DFT results

Si-terminated C54-TiSi₂(111) surface with one Si atom at 3.1 Å depth replaced by Rh, lattice parameters a < b < c by rev-vdW-DF2 (remark: this method missed its lab check on pure metals; the clean surface is partly reconstructed) → formation energy of substitutional Rh on the Si site (referenced to the elemental solids) 0.23 eV, segregation energy E_seg with respect to the same type of site at a depth of 4.4 Å (negative if this site is favoured) -0.29 eV
W substituting for one Ti atom at a depth of 4.2 Å in Al-terminated γ-TiAl(110), Miller indices refer to the four-atom cell by RPBE on rescaled rev-vdW-DF2 geometries (remark: the same calculation in rev-vdW-DF2 missed its lab check on pure metals) → formation energy of substitutional W on the Ti site (referenced to the elemental solids) 0.66 eV
Cu_Rh in RhAl(110) (Al/Rh-terminated, site depth 4.3 Å) by BEEF-vdW on rescaled rev-vdW-DF2 geometries (remark: the same calculation in rev-vdW-DF2 missed its lab check on pure metals) → formation energy of substitutional Cu on the Rh site (referenced to the elemental solids) 2.02 eV
NiSi(111) slab with one Pd atom substituted at the Ni site 4.0 Å below its Ni/Si-terminated surface, indices refer to a cell with b < a < c by rev-vdW-DF2 (remark: this method missed its lab check on pure metals) → energy to replace one nickel atom with palladium, using solid palladium and ferromagnetic solid nickel as reservoirs 0.23 eV
substitutional Ru at the Mo site 4.1 Å below the Si-terminated Mo₃Si(110) surface by BEEF-vdW on rescaled rev-vdW-DF2 geometries (remark: the same calculation in rev-vdW-DF2 missed its lab check on pure metals) → formation energy of substitutional Ru on the Mo site (referenced to the elemental solids) 0.43 eV
Ir in place of one Al atom in the top plane of the Al/Sc-terminated Al3Sc(111) surface by RPBE on rescaled rev-vdW-DF2 geometries (remark: the same calculation in rev-vdW-DF2 missed its lab check on pure metals) → formation energy of substitutional Ir on the Al site (referenced to the elemental solids) -0.55 eV, segregation energy E_seg with respect to the same type of site at a depth of 4.9 Å (negative if this site is favoured) 0.42 eV
aluminum substituted for one tantalum atom 1.3 Å beneath the aluminum-terminated (110) surface of Al₃Ta by r2SCAN+rVV10 on rescaled rev-vdW-DF2 geometries (remark: the same calculation in rev-vdW-DF2 missed its lab check on pure metals) → formation energy of substitutional Al on the Ta site (referenced to the elemental solids) 1.68 eV, segregation energy E_seg with respect to the same type of site at a depth of 4.0 Å (negative if this site is favoured) -0.62 eV
gallium incorporated at one Al lattice site 4.7 Å beneath the Al-terminated (001) surface of CuAl₂ (θ) by r2SCAN+rVV10 on rescaled rev-vdW-DF2 geometries (remark: the same calculation in rev-vdW-DF2 missed its lab check on pure metals) → formation energy of substitutional Ga at the Al site relative to GaH₃(g) − 3/2 H₂(g) and Al(s) -1.31 eV